DFT results

formula, symmetry, theory, remark, "energy of mixing ΔE_mix (reference states: SnHg3S4 and SnCd3S4, both in space group I-42m) [meV atom⁻¹]"
SnCd2HgS4, I-4, optB86b-vdW, doubtful: it includes the strain energy of another functional's geometry, 1.785
SnCdHg2S4, I-4, SCAN, doubtful: it includes the strain energy of another functional's geometry, 1.766